First-principles data

1. hydroxylated monoclinic HfO₂(1̄11) slab with a terminal OH density of 2.3 nm⁻² and a bridging OH density of 2.3 nm⁻², tricarbonyl(trimethylenemethane)ruthenium adsorbed on a full inhibitor layer of (dimethylamino)trimethylsilane (bound by SiMe3(NMe2) + H* → SiC3H9* + C2H7N; 3.1 per nm²), less one molecule per cell,, simulation cell cross-section 1.31 nm²: optB88-vdW//r²SCAN+rVV10 (remark: not checked against measurements; the reference layer relaxed to a lower form) molecular adsorption energy (negative if bound) -0.67 eV